r2SCAN+DMFT at 600 K with a fixed double counting, paramagnetic run on Mn3Co4Ge (space group I4/mmm) finished: paramagnet's gap by DMFT = 0.0 eV, largest instantaneous local moment along one axis by DMFT = 3.52 μB, paramagnet's largest lasting local moment along one axis by DMFT = 3.31 μB
PBEsol+DMFT at 600 K with a fixed double counting, paramagnetic run on Ni2MgP (space group Pnma, #62) finished: paramagnet's gap by DMFT = 0.0 eV, mass enhancement by DMFT = 1.24, electronic heat capacity coefficient γ by DMFT, per formula unit = 4.4 mJ/(mol K²), largest instantaneous local moment along one axis by DMFT = 0.93 μB, paramagnet's largest lasting local moment along one axis by DMFT = 0.00 μB
r2SCAN+DMFT at 600 K with a fixed double counting, paramagnetic run on CrV2Te4 (space group Cm) finished: paramagnet's gap by DMFT = 0.0 eV, largest instantaneous local moment along one axis by DMFT = 3.55 μB, paramagnet's largest lasting local moment along one axis by DMFT = 3.33 μB
r2SCAN+DMFT at 600 K with a fixed double counting, paramagnetic run on NiMg3La (space group P21/m, #11) finished: paramagnet's gap by DMFT = 0.0 eV, mass enhancement by DMFT = 1.05, electronic heat capacity coefficient γ by DMFT, per formula unit = 6.1 mJ/(mol K²), largest instantaneous local moment along one axis by DMFT = 0.92 μB, paramagnet's largest lasting local moment along one axis by DMFT = 0.02 μB
PBEsol+DMFT at 600 K with a fixed double counting, paramagnetic run on A15 V3Pd (space group Pm-3n) finished: paramagnet's gap by DMFT = 0.0 eV, mass enhancement by DMFT = 1.40, electronic heat capacity coefficient γ by DMFT, per formula unit = 26.8 mJ/(mol K²), largest instantaneous local moment along one axis by DMFT = 1.96 μB, paramagnet's largest lasting local moment along one axis by DMFT = 0.40 μB; vs expt.: band gap = 0 eV (A15, a metal, no gap)
PBEsol+DMFT at 600 K with a fixed double counting, paramagnetic run on NiRbAs (space group C2/m, #12) finished: paramagnet's gap by DMFT = 0.0 eV, mass enhancement by DMFT = 1.32, electronic heat capacity coefficient γ by DMFT, per formula unit = 9.1 mJ/(mol K²), instantaneous local moment by DMFT = 1.017 μB, lasting local moment by DMFT = 0.15 μB
PBEsol+DMFT at 600 K, paramagnetic run on Cu5Mn (space group C2/m, #12), double counting: following, bands: pbesol, kelvin: 600 finished: paramagnet's gap by DMFT = 0.0 eV, paramagnet's largest lasting local moment along one axis by DMFT = 4.30 μB, largest instantaneous local moment along one axis by DMFT = 4.41 μB
PBEsol+DMFT at 600 K with a fixed double counting, paramagnetic run on MnNiAl2 (space group I4/mmm), double counting: fixed, bands: pbesol, kelvin: 600 finished: paramagnet's gap by DMFT = 0.0 eV, lasting local moment by DMFT = 2.07 μB, largest instantaneous local moment along one axis by DMFT = 2.60 μB